compound  space group  case  functional  remark  result
ordered HgS<sub>0.75</sub>Te<sub>0.25</sub>  P-4m2  same cell size and shape as Cd<sub>4</sub>S<sub>3</sub>Te  B1WC  doubtful: the k-mesh, or the interpolation on it, may be too coarse  theoretical E<sub>gap</sub> 0.42 eV
Li6YLuAs4  C2/m  -  PET-MAD-S 1.6+D3(BJ) (machine-learned potential)  -  Voigt–Reuss–Hill shear modulus 48.50 GPa; E<sub>Hill</sub> 114.4 GPa; maximum zone-centre phonon frequency ω<sub>max</sub> of the modelled cell 491.7 cm-1; mixing enthalpy with respect to P-3m1 Li<sub>3</sub>YAs<sub>2</sub> and P-3m1 Li<sub>3</sub>LuAs<sub>2</sub> 0.841 meV/atom; Poisson's ratio (Voigt–Reuss–Hill average) 0.179; speed of sound (longitudinal, polycrystalline) 4.960 km s⁻¹
SnNb<sub>2</sub>Se<sub>6</sub>  P-3m1  -  rev-vdW-DF2  -  heat of formation -0.60 eV atom⁻¹
PCl3  P63  at 1 GPa  r2SCAN+D3(BJ)  -  atomic volume 26.6 Å3/atom
ZnPbBr<sub>2</sub>I<sub>2</sub>  C2/m  -  MACE-MPA-0+D3(BJ) (machine-learned potential)  -  bulk modulus B<sub>0</sub> 17 GPa
SnAg<sub>2</sub>MgSe<sub>4</sub>  I-42m  -  r2SCAN  -  lowest q = 0 optical phonon frequency ν<sub>opt</sub> (minus sign if imaginary) 35.11 cm-1
Ti<sub>2</sub>SnS<sub>2</sub>Se<sub>4</sub>  C2  -  HSE06+D3(BJ)  without LO-TO splitting  highest-frequency Γ mode without LO–TO splitting 364 cm-1
InMgCa  P4/nmm  -  PET-OMAD-S (machine-learned potential)  -  Voigt–Reuss–Hill shear modulus 12.30 GPa; E<sub>Hill</sub> 33.01 GPa; C11 39.18 GPa; C12 35.40 GPa; C13 28.70 GPa; C33 49.03 GPa